Calculated properties

crystal & symmetry & case & method & remark & result & measured \\
\hline
Cs$_2$Ag$_2$F$_5$ & P4/mmm & - & r²SCAN+rVV10 & the magnetic order is undecided & magnetization M 0.02 Bohr magnetons per atom & - \\
Sc3Co4P4 & Immm & - & DFT-r2SCAN & - & V/N 13.1 Å^3/atom & - \\
Ba$_2$CdTe$_3$ & Pnma & - & r²SCAN+rVV10 & - & BTE-calculated LTC along the a axis at 300 K using r2SCAN 0.94 W m⁻¹ K⁻¹; κ$_{ph}$(300 K) parallel to b from the Peierls–Boltzmann equation at the r²SCAN level 1.37 W m⁻¹ K⁻¹; lattice thermal conductivity along [001] at 300 K obtained by solving the BTE with r2SCAN force constants 0.80 W m⁻¹ K⁻¹; phonon MFP at 50% of cumulative κ$_L$ at 300 K from the Boltzmann transport equation with r2SCAN 18.3 nm; directionally averaged lattice thermal conductivity κ$_l$ at 300 K for a monoisotopic composition (Peierls–Boltzmann equation, r2SCAN) 1.05 W m⁻¹ K⁻¹; four-phonon scattering fraction for heat-carrying modes at 300 K from the Boltzmann transport equation with r2SCAN 8.7 % & - \\
CoIn & P4/nmm & gap: HSE06 & Meep, on PBEsol & - & two-pitch best-focus delta of the mask 18.9 nm; dense L/S contrast of the mask 94.2 % & - \\
NaInSe$_2$ & I$\bar{4}$2d & - & r²SCAN+rVV10 & - & density 4.18 g/cm^3; decomposition energy ΔE$_d$ (compound minus competing phases) 41 meV per atom; crystal binding energy relative to isolated atoms 3.27 eV/atom & - \\
rock-salt DySe(100) & - & - & DFT-r2SCAN & - & E$_{surf}$ 0.49 J/m^2 & - \\
fluorite ThO$_2$ & - & - & HSE06, of the electrons alone, at long wavelengths & - & birefringence 0.000; refractive index 2.068 & refractive index = 2.1113 (at 589 nm) \\
TaPd$_5$ & Cmmm & - & DFT-r2SCAN & - & magnetization M 0.00 Bohr magnetons per atom & - \\
HfNbInC & P6$_3$mc & spin-orbit: if heavy & the Boltzmann equation for a metal (on r²SCAN's electron-phonon coupling, with PBEsol's spin-orbit correction) & - & phonon-limited electrical resistivity at 300 K (r2SCAN, including any spin-orbit correction) 31.16 μΩ·cm; phonon-limited resistivity along the most conductive direction at 300 K 28.42 μΩ·cm; ρ$_{max}$/ρ$_{min}$ over crystal directions 1.36; electronic mean free path ℓ at T = 300 K from r²SCAN, with any spin–orbit coupling correction included 11.1 nm; Drude relaxation time at 300 K (r2SCAN, with any spin-orbit correction) 18.7 fs; electrical resistivity of a square nanowire 8 nm wide at 300 K (r2SCAN, with any SOC correction) 59.9 μΩ·cm & - \\
Hf$_2$CuGe$_4$(061) & Cmcm & - & DFT-r2SCAN & - & work function 4.58 eV & - \\
eta-Ti$_3$NiAl$_2$N & - & - & DFT-PBEsol & - & square-wire resistivity ρ (w = 8 nm, T = 300 K) 128.5 μΩ·cm & - \\
Mg$_2$Pb & P$\bar{6}$2m & - & DFT-r2SCAN & - & density 5.77 g/cm^3; decomposition energy ΔE$_d$ (compound minus competing phases) 71 meV per atom; crystal binding energy relative to isolated atoms 2.18 eV/atom; N(E$_F$) 0.27 per eV per atom & Mg2Pb (antifluorite, Fm-3m): density = 5.1 g/cm³ \\
InHf$_3$N$_2$ & P6$_3$/mmc & - & r²SCAN, for the best-conducting or the mean polarisation & above a zero of ε1 at 0.59 eV that is too damped to count & lowest plasmon excitation energy (polarization-averaged or polarized along the best-conducting direction) 15.11 eV & - \\
Ce$_3$Sn & Pm$\bar{3}$m & - & DFT-r2SCAN & - & bulk modulus B$_0$ 38 GPa & - \\
monoclinic Ag$_3$VO$_4$ & - & - & DFT-r2SCAN & - & density 6.30 g/cm^3; decomposition energy ΔE$_d$ (compound minus competing phases) -49 meV per atom; crystal binding energy relative to isolated atoms 4.33 eV/atom & - \\
Cu$_5$Ag$_4$ & I4/mmm & - & DFT-r2SCAN & - & magnetization M 0.00 Bohr magnetons per atom & - \\